At the HSE06 hybrid DFT level, tetragonal FePt8(110) (I4/mmm, #139) (slab thickness = 11.7 Å) shows a calculated band-gap energy of 0.0 eV.

At the r2SCAN meta-GGA level, Ag_Nb in cubic Laves phase NbCr2 (substituted fraction x = 1/8) shows a substitution energy E_sub of 1.7 eV.

According to BEEF-vdW, Ni_Au (14-fold site) in orthorhombic Mg2Au3Ag3 (Immm, #71) (substituted fraction x = 1/12) (remark: doubtful: it includes the strain energy of another functional's geometry) has a substitution energy E_sub of 0.9 eV.

At the LDA (VWN) level, monoclinic Ni3Si4 (C2/m, #12) shows a density of electronic states g(E) within roughly 0.4 eV on either side of the Fermi level of 0.325 states/eV per atom.

According to DFT (PBEsol), the (100) surface of VZnGa2 (I-4m2) (7.3 Å film) has an average nearest-neighbour interatomic distance of 2.539 Å, a height difference between the highest and lowest nuclei in the film of 5.945 Å and a minimum distance between any two atoms of 2.517 Å.

According to DFT (PBEsol), hexagonal Ta7BiGa4C4 (P-6m2, #187) (intermediate defect pair) has a closest separation of the Bi atom pair of 3.247 Å.

At the r2SCAN meta-GGA level, tetragonal Mo5RhAl2 (P-4m2, #115) shows a density of electronic states g(E) within roughly 0.4 eV on either side of the Fermi level of 0.652 states/eV per atom.

At the HSE06 hybrid DFT level, hexagonal AuAl (P-6m2, #187) shows a density of electronic states g(E) within roughly 0.4 eV on either side of the Fermi level of 0.241 states/eV per atom.